* zinc blende ZnO with Li on 4.17% of the cation sites and Ga on 4.17% of the cation sites, stress-free, one quasi-random Zn44Li2Ga2O48 cell: DFT (r2SCAN) (remark: not checked against measurements) energy relative to the wurtzite phase 25.7 meV per formula unit
* free pair of neutral magnesium and tantalum atoms, lowest state found, E(AB) − E(A) − E(B): scalar-relativistic ωB97M-V (remark: not checked against measurements; lacks spin-orbit coupling, which matters here) interaction energy (0.9 Å apart) 162.4 eV, interaction energy (1 Å apart) 108.5 eV, interaction energy (1.1 Å apart) 72.09 eV, interaction energy (1.2 Å apart) 48.18 eV, interaction energy (1.3 Å apart) 32.75 eV, interaction energy (1.4 Å apart) 22.55 eV
* diamond (C), substitutional Cl (Cl_C), defects of charge +1 at 1 × 10²⁰ cm⁻³, no scattering by free electrons or holes: r2SCAN + T-matrix and Boltzmann transport (remark: this method missed its lab check on dopants that give free carriers) reduction of the lattice thermal conductivity at 300 K 79 %, added thermal resistivity at 300 K 1.7 m K/kW
* bare Rh(111), C atom (bonded to O and Co, and to Rh of the surface; one of 2 alike) of intact adsorbed CoCp(CO)2, coverage 1.01 per nm²: PBEsol ΔSCF on r2SCAN+rVV10 geometries (remark: its lab check passed, but had no case like this; at best metastable, as a reacted form is lower) core-level C 1s binding energy (from the Fermi level, calibrated to one measured line) 285.73 eV
* quartz (SiO2) (P3_221), Sb-on-Si substitution (Sb_Si), charge 0, spin 1/2, about C1 symmetry, nucleus: O with 1 Si at 1.63 Å and 1 Sb at 1.99 Å, 1.99 Å from the atom with the most spin: DD-PBE0 on HSE06 geometries isotropic ¹⁷O hyperfine coupling a -101 MHz, axial ¹⁷O hyperfine coupling b (A∥ = a + 2b) -44.3 MHz, net spin on the atom (in its Voronoi cell) 0.246 electrons
* amorphous GeO2, reaction Ge-O + H2 → Ge-H + H-O of one molecule with one Ge-O bond, at one 1.77 Å bond picked for a low transition state, with the attacked Ge bonded to 4 O, and the leaving O to 2 Ge at an angle of 116° to the bond: r2SCAN on r2SCAN+rVV10 geometries (remark: not checked against measurements; a learned potential made the glass) energy of the molecule beside the bond before it reacts (relative to the free gas and the empty glass) -0.02 eV
* In single atom + V_Se(top) + V_Se(bottom), nearest pair, in free-standing 1T-PtSe2 monolayer, where the atom settles on the sheet: r2SCAN+rVV10 (remark: this method missed its lab check) distance from the sheet's mid-plane 2.31 Å
* O on N's site in a stack of orthorhombic Hf0.5Zr0.5O2 between TiN(111) electrodes with 5.6 more O per nm², N = 6.3×10¹³ cm⁻², inside the electrode at 1.1 Å from interface 1, first shell of 6 Ti: LAK (remark: one site in one model) Bader charge of the O atom -1.49 e
* germanium (100) surface, initially bare with p(2×2) buckled dimers, with 4.7 × 10¹⁴ Br atoms/cm² adsorbed, reaction 1/2 Br2(g) → Br(surface), 1.28 nm^2 surface supercell: HSE06//r2SCAN+rVV10 (remark: r2SCAN+rVV10 missed its lab check on metals) mean reaction energy (from zero up to this coverage) -1.75 eV, mean reaction energy (from 3.1 per nm² up to this coverage) -1.60 eV
* a free-standing (110) film of 8 cation layers cut from monoclinic (P21/c) ZrO2, with 1 × (O replaced by NH) on each face per 39 Å² cell: HSE06 on r2SCAN+rVV10 geometries (remark: not checked against measurements) surface energy (mean of both faces, relative to the crystal and free NH3 and H2O at 0 K) 1.85 J/m², energy relative to the bulk monoclinic (P21/c) phase and free NH3 and H2O at 0 K 555.9 meV per cation, energy change from the bare film (per O replaced by NH, taking up NH3 and giving off H2O, negative if favorable) 1.150 eV
* gas-phase reaction HN(CH3)2 + Si(OH)(OSiH3)3 → H2O + Si(OSiH3)3(N(CH3)2), second reactant: a molecular model of a lone silanol; surface modeled: silica: PBE0-D3(BJ)//ωB97X-D3(BJ) (remark: not checked against measurements) transition-state enthalpy at 298 K (relative to the separated reactants, singlet path, step 1 of 2) 85.5 kJ/mol
* wurtzite GaN, F interstitial defect complexed with a F interstitial defect (F_i–F_i), charge -1, spin 1/2, about Cs symmetry, nucleus: Ga with 4 N at 1.96 to 1.97 Å, 1.96 Å from the atom with the most spin: DD-PBE0 on HSE06 geometries (remark: the isotropic part lacks core polarization) isotropic ⁶⁹Ga hyperfine coupling a -49.2 MHz, axial ⁶⁹Ga hyperfine coupling b (A∥ = a + 2b) 0.80 MHz